First-principles data

1. ScCoPdIn (F4̄3m, #216): r²SCAN reflectance (450 nm) 41 %, reflectance (550 nm) 54 %, reflectance (633 nm) 48 %, reflectance (650 nm) 49 %
2. Sr₃Rh₂ (Cmmm, #65): r²SCAN reflectance (450 nm) 46 %, reflectance (550 nm) 47 %, reflectance (633 nm) 47 %, reflectance (650 nm) 47 %
3. Y2AgGa3 (Fmmm): r²SCAN reflectance (450 nm) 46 %, reflectance (550 nm) 43 %, reflectance (633 nm) 52 %, reflectance (650 nm) 54 %
4. Sr₅AuIn₄ (P4/mmm, #123): r²SCAN reflectance (450 nm) 54 %, reflectance (550 nm) 55 %, reflectance (633 nm) 64 %, reflectance (650 nm) 66 %
5. Y₂PdPtIn₄ (Amm2, #38): r²SCAN reflectance (450 nm) 52 %, reflectance (550 nm) 52 %, reflectance (633 nm) 56 %, reflectance (650 nm) 57 %
6. La₂MgIr₄Ge₃ (P4̄m2, #115): r²SCAN reflectance (450 nm) 48 %, reflectance (550 nm) 50 %, reflectance (633 nm) 46 %, reflectance (650 nm) 47 %
7. Au2ZnAl (C2/m): r²SCAN reflectance (450 nm) 74 %, reflectance (550 nm) 74 %, reflectance (633 nm) 72 %, reflectance (650 nm) 72 %
8. Fe₂RuSi (F4̄3m, #216): r²SCAN reflectance (450 nm) 49 %, reflectance (550 nm) 65 %, reflectance (633 nm) 62 %, reflectance (650 nm) 59 %
9. Ni₂AuAl (Pmmn, #59): r²SCAN reflectance (450 nm) 49 %, reflectance (550 nm) 53 %, reflectance (633 nm) 57 %, reflectance (650 nm) 57 %
10. Ti₃Fe₂Rh (P4/mmm, #123): r²SCAN reflectance (450 nm) 48 %, reflectance (550 nm) 50 %, reflectance (633 nm) 56 %, reflectance (650 nm) 57 %
11. SrPdAl5 (P4/mmm): r²SCAN reflectance (450 nm) 60 %, reflectance (550 nm) 64 %, reflectance (633 nm) 63 %, reflectance (650 nm) 62 %
12. USnN (P4/nmm, #129): r²SCAN reflectance (450 nm) 50 %, reflectance (550 nm) 51 %, reflectance (633 nm) 56 %, reflectance (650 nm) 56 %
13. MgPd₆Au₂ (P4₂/mnm, #136): r²SCAN reflectance (450 nm) 55 %, reflectance (550 nm) 62 %, reflectance (633 nm) 64 %, reflectance (650 nm) 65 %
14. V₂InC (R3̄m, #166): r²SCAN reflectance (450 nm) 53 %, reflectance (550 nm) 53 %, reflectance (633 nm) 53 %, reflectance (650 nm) 53 %
15. Sc₅Ni₂Ru (I4/mcm, #140): r²SCAN reflectance (450 nm) 54 %, reflectance (550 nm) 51 %, reflectance (633 nm) 53 %, reflectance (650 nm) 52 %
16. ZrTaFe2 (P4/mmm): r²SCAN reflectance (450 nm) 54 %, reflectance (550 nm) 53 %, reflectance (633 nm) 57 %, reflectance (650 nm) 56 %